DFT results

| Formula | Space group | Theory | Result |
|---|---|---|---|
| AlMg4Sc3 | #71 | DFT (r2SCAN) | intermediate principal plasma energy normalized to the largest 0.93; integrated solar absorptance A_sol of an optically flat surface 36 %; daylight transmittance at a film thickness of 10 nm 26 %; Q_LSP (−ε′/ε″) at 633 nm 0.58; R at 633 nm 68 %; reflectance contrast between polarisations at 633 nm 3 points |
| TaFeGe | Pnma | DFT (r2SCAN) | intermediate principal plasma energy normalized to the largest 0.96; integrated solar absorptance A_sol of an optically flat surface 45 %; daylight transmittance at a film thickness of 10 nm 25 %; Q_LSP (−ε′/ε″) at 633 nm 0.00; R at 633 nm 51 %; reflectance contrast between polarisations at 633 nm 4 points |
| Pt2LaCaP2 | #164 | DFT (r2SCAN) | intermediate principal plasma energy normalized to the largest 1; integrated solar absorptance A_sol of an optically flat surface 51 %; daylight transmittance at a film thickness of 10 nm 49 %; Q_LSP (−ε′/ε″) at 633 nm 0.00; R at 633 nm 44 %; reflectance contrast between polarisations at 633 nm 21 points |
| Zn6Nd2Ge3 | #189 | DFT (r2SCAN) | intermediate principal plasma energy normalized to the largest 0.78; integrated solar absorptance A_sol of an optically flat surface 43 %; daylight transmittance at a film thickness of 10 nm 10 %; Q_LSP (−ε′/ε″) at 633 nm 0.00; R at 633 nm 60 %; reflectance contrast between polarisations at 633 nm 7 points |
| YCo9Si4 | I4/mcm | DFT (r2SCAN) | intermediate principal plasma energy normalized to the largest 0.84; integrated solar absorptance A_sol of an optically flat surface 41 %; daylight transmittance at a film thickness of 200 nm 0.00 %; Q_LSP (−ε′/ε″) at 555 nm 0.12; R at 555 nm 53 %; reflectance contrast between polarisations at 555 nm 4 points |
| Cu2Pd5La5 | #12 | DFT (r2SCAN) | intermediate principal plasma energy normalized to the largest 0.95; integrated solar absorptance A_sol of an optically flat surface 44 %; daylight transmittance at a film thickness of 10 nm 35 %; Q_LSP (−ε′/ε″) at 633 nm 0.18; R at 633 nm 52 %; reflectance contrast between polarisations at 633 nm 2 points |
| In3AgMg6 | #11 | r2SCAN+rVV10 | intermediate principal plasma energy normalized to the largest 0.89; integrated solar absorptance A_sol of an optically flat surface 15 %; daylight transmittance at a film thickness of 10 nm 17 %; Q_LSP (−ε′/ε″) at 633 nm 1.52; R at 633 nm 84 %; reflectance contrast between polarisations at 633 nm 7 points |
| Fe5YB2 | #71 | DFT (r2SCAN) | intermediate principal plasma energy normalized to the largest 0.98; integrated solar absorptance A_sol of an optically flat surface 41 %; daylight transmittance at a film thickness of 10 nm 21 %; Q_LSP (−ε′/ε″) at 633 nm 0.03; R at 633 nm 57 %; reflectance contrast between polarisations at 633 nm 7 points |
| LuMoSi | Pnma | DFT (r2SCAN) | intermediate principal plasma energy normalized to the largest 0.81; integrated solar absorptance A_sol of an optically flat surface 47 %; daylight transmittance at a film thickness of 10 nm 20 %; Q_LSP (−ε′/ε″) at 633 nm 0.00; R at 633 nm 53 %; reflectance contrast between polarisations at 633 nm 3 points |
| ZnNd2Si3 | #44 | DFT (r2SCAN) | intermediate principal plasma energy normalized to the largest 0.87; integrated solar absorptance A_sol of an optically flat surface 44 %; daylight transmittance at a film thickness of 10 nm 24 %; Q_LSP (−ε′/ε″) at 300 nm 0.00; R at 300 nm 44 %; reflectance contrast between polarisations at 300 nm 12 points |
| SnRh2La2 | #127 | DFT (r2SCAN) | intermediate principal plasma energy normalized to the largest 0.90; integrated solar absorptance A_sol of an optically flat surface 42 %; daylight transmittance at a film thickness of 10 nm 26 %; Q_LSP (−ε′/ε″) at 800 nm 0.10; R at 800 nm 61 %; reflectance contrast between polarisations at 800 nm 1 points |
| Sc2CBi | #194 | DFT (r2SCAN) | intermediate principal plasma energy normalized to the largest 1; integrated solar absorptance A_sol of an optically flat surface 45 %; daylight transmittance at a film thickness of 200 nm 0.00 %; Q_LSP (−ε′/ε″) at 555 nm 0.00; R at 555 nm 50 %; reflectance contrast between polarisations at 555 nm 16 points |
| Ga9Ni2Tb3 | #71 | DFT (r2SCAN) | intermediate principal plasma energy normalized to the largest 0.94; integrated solar absorptance A_sol of an optically flat surface 42 %; daylight transmittance at a film thickness of 10 nm 19 %; Q_LSP (−ε′/ε″) at 633 nm 0.00; R at 633 nm 55 %; reflectance contrast between polarisations at 633 nm 4 points |
| AlSc2N | #15 | DFT (r2SCAN) | intermediate principal plasma energy normalized to the largest 0.98; integrated solar absorptance A_sol of an optically flat surface 49 %; daylight transmittance at a film thickness of 10 nm 33 %; Q_LSP (−ε′/ε″) at 633 nm 0.00; R at 633 nm 47 %; reflectance contrast between polarisations at 633 nm 8 points |
| BiScCa | #139 | DFT (r2SCAN) | intermediate principal plasma energy normalized to the largest 1; integrated solar absorptance A_sol of an optically flat surface 64 %; daylight transmittance at a film thickness of 10 nm 42 %; Q_LSP (−ε′/ε″) at 633 nm 0.00; R at 633 nm 30 %; reflectance contrast between polarisations at 633 nm 1 points |
| Sn2CuLi2 | #141 | r2SCAN+rVV10 | intermediate principal plasma energy normalized to the largest 1; integrated solar absorptance A_sol of an optically flat surface 42 %; daylight transmittance at a film thickness of 10 nm 44 %; Q_LSP (−ε′/ε″) at 633 nm 0.00; R at 633 nm 26 %; reflectance contrast between polarisations at 633 nm 4 points |
| Li2PtIn | F-43m | DFT (r2SCAN) | intermediate principal plasma energy normalized to the largest 1; integrated solar absorptance A_sol of an optically flat surface 22 %; daylight transmittance at a film thickness of 10 nm 50 %; Q_LSP (−ε′/ε″) at 532 nm 1.85; R at 532 nm 75 %; reflectance contrast between polarisations at 532 nm 0 points |
| D1a Ni4W | - | DFT (r2SCAN) | intermediate principal plasma energy normalized to the largest 0.76; integrated solar absorptance A_sol of an optically flat surface 38 %; daylight transmittance at a film thickness of 200 nm 0.00 %; Q_LSP (−ε′/ε″) at 555 nm 0.00; R at 555 nm 62 %; reflectance contrast between polarisations at 555 nm 3 points |
| Al3Ni4Ge | #146 | DFT (r2SCAN) | intermediate principal plasma energy normalized to the largest 0.96; integrated solar absorptance A_sol of an optically flat surface 47 %; daylight transmittance at a film thickness of 10 nm 21.8 %; Q_LSP (−ε′/ε″) at 555 nm 0.00; R at 555 nm 50 %; reflectance contrast between polarisations at 555 nm 8 points |
| InNi2La2 | #127 | DFT (r2SCAN) | intermediate principal plasma energy normalized to the largest 0.82; integrated solar absorptance A_sol of an optically flat surface 39 %; daylight transmittance at a film thickness of 10 nm 23.5 %; Q_LSP (−ε′/ε″) at 555 nm 0.24; R at 555 nm 57 %; reflectance contrast between polarisations at 555 nm 7 points |
| Al4Zr5 | #193 | DFT (r2SCAN) | intermediate principal plasma energy normalized to the largest 0.59; integrated solar absorptance A_sol of an optically flat surface 44 %; Q_LSP (−ε′/ε″) at 1550 nm 0.29; R at 1550 nm 70 %; reflectance contrast between polarisations at 1550 nm 13 points |
| Pb2Y | #63 | DFT (r2SCAN) | intermediate principal plasma energy normalized to the largest 0.81; integrated solar absorptance A_sol of an optically flat surface 34 %; daylight transmittance at a film thickness of 10 nm 24.4 %; Q_LSP (−ε′/ε″) at 555 nm 0.26; R at 555 nm 57 %; reflectance contrast between polarisations at 555 nm 5 points |
| pyrite-type RhTe2 | - | r2SCAN+rVV10 | intermediate principal plasma energy normalized to the largest 1; integrated solar absorptance A_sol of an optically flat surface 51 %; daylight transmittance at a film thickness of 200 nm 0.00 %; Q_LSP (−ε′/ε″) at 555 nm 0.00; R at 555 nm 48 %; reflectance contrast between polarisations at 555 nm 0 points |
| GaSr3Ge3 | #12 | DFT (r2SCAN) | intermediate principal plasma energy normalized to the largest 0.56; integrated solar absorptance A_sol of an optically flat surface 55 %; daylight transmittance at a film thickness of 10 nm 27 %; Q_LSP (−ε′/ε″) at 633 nm 0.00; R at 633 nm 44 %; reflectance contrast between polarisations at 633 nm 5 points |
| GaY4Te3 | #13 | r2SCAN+rVV10 | intermediate principal plasma energy normalized to the largest 0.95; integrated solar absorptance A_sol of an optically flat surface 62 %; daylight transmittance at a film thickness of 10 nm 46 %; Q_LSP (−ε′/ε″) at 633 nm 0.00; R at 633 nm 36 %; reflectance contrast between polarisations at 633 nm 6 points |
| Zn3Cu2Zr | #191 | r2SCAN+rVV10 | intermediate principal plasma energy normalized to the largest 0.74; integrated solar absorptance A_sol of an optically flat surface 39 %; daylight transmittance at a film thickness of 10 nm 33 %; Q_LSP (−ε′/ε″) at 633 nm 0.49; R at 633 nm 60 %; reflectance contrast between polarisations at 633 nm 4 points |
| Ni3Co7 | #38 | DFT (r2SCAN) | intermediate principal plasma energy normalized to the largest 0.99; integrated solar absorptance A_sol of an optically flat surface 29 %; daylight transmittance at a film thickness of 10 nm 21.7 %; Q_LSP (−ε′/ε″) at 555 nm 0.35; R at 555 nm 60 %; reflectance contrast between polarisations at 555 nm 0 points |
| Ta3HfC4 | #65 | DFT (r2SCAN) | intermediate principal plasma energy normalized to the largest 0.99; integrated solar absorptance A_sol of an optically flat surface 36 %; daylight transmittance at a film thickness of 10 nm 54 %; Q_LSP (−ε′/ε″) at 633 nm 0.87; R at 633 nm 61 %; reflectance contrast between polarisations at 633 nm 3 points |
| Zr3As | #86 | DFT (r2SCAN) | intermediate principal plasma energy normalized to the largest 0.74; integrated solar absorptance A_sol of an optically flat surface 43 %; daylight transmittance at a film thickness of 10 nm 24 %; Q_LSP (−ε′/ε″) at 633 nm 0.038; R at 633 nm 56 %; reflectance contrast between polarisations at 633 nm 3 points |
| BiSc2Se | #166 | DFT (r2SCAN) | intermediate principal plasma energy normalized to the largest 1; integrated solar absorptance A_sol of an optically flat surface 56 %; daylight transmittance at a film thickness of 10 nm 35 %; Q_LSP (−ε′/ε″) at 633 nm 0.00; R at 633 nm 38 %; reflectance contrast between polarisations at 633 nm 9 points |
| ordered Hf0.25Ti0.75C | #221 | DFT (r2SCAN) | intermediate principal plasma energy normalized to the largest 1; integrated solar absorptance A_sol of an optically flat surface 49 %; daylight transmittance at a film thickness of 200 nm 0.00 %; Q_LSP (−ε′/ε″) at 555 nm 0.00; R at 555 nm 47 %; reflectance contrast between polarisations at 555 nm 0 points |
| IrZr3N | #63 | r2SCAN+rVV10 | intermediate principal plasma energy normalized to the largest 0.74; integrated solar absorptance A_sol of an optically flat surface 45 %; daylight transmittance at a film thickness of 10 nm 27 %; Q_LSP (−ε′/ε″) at 1550 nm 0.07; R at 1550 nm 65 %; reflectance contrast between polarisations at 1550 nm 21 points |